Calculated properties

| compound | space group | method | clamped-ion permittivity ε$_∞$ computed with the r2SCAN functional | expt. |
|---|---|---|---|---|
| rhombohedral CsGeCl$_3$ | - | DFT-r2SCAN | 4.06 | - |
| CsI | Fm-3m | DFT-r2SCAN | 2.69 | CsI (Pm-3m): electronic permittivity = 3 (table mostly at 300 K) |
| rhombohedral RaBaF$_4$ | R$\bar{3}$m, rhombohedral | DFT-r2SCAN | 2.29 | - |
| Ag7ZrF15 | Cm | DFT-r2SCAN | 6.27 | - |
| Sc4N2S3 | C2/m | DFT-r2SCAN | 6.93 | - |
| monoclinic Lu$_3$O$_3$(BO$_3$) | C2/m, monoclinic | DFT-r2SCAN | 3.69 | - |
| orthorhombic In$_2$IBr | Amm2, orthorhombic | DFT-r2SCAN | 8.48 | - |
| beta-Li$_2$TiO$_3$ | - | DFT-r2SCAN | 4.37 | - |
| monoclinic La$_2$MgBe$_2$Si$_2$O$_{10}$ | P2$_1$/c, monoclinic | DFT-r2SCAN | 3.33 | - |
| monoclinic BaSiO$_3$ | P2$_1$, monoclinic | DFT-r2SCAN | 2.77 | - |
| orthorhombic CaMg$_9$O$_{10}$ | Pmmm, orthorhombic | DFT-r2SCAN | 3.10 | - |
| orthorhombic Mg$_2$TiO$_4$ | Pnma, orthorhombic | DFT-r2SCAN | 3.38 | - |
| CdSnSBr2 | Cmcm | DFT-r2SCAN | 5.68 | - |
| tetragonal Tl$_2$TeBr$_6$ | I4/m, tetragonal | DFT-r2SCAN | 5.13 | - |
| cubic CsAlF$_3$ | Fm$\bar{3}$m, cubic | DFT-r2SCAN | 2.70 | - |
| triclinic Lu$_2$NbO$_5$(OH) | P$\bar{1}$, triclinic | DFT-r2SCAN | 4.33 | - |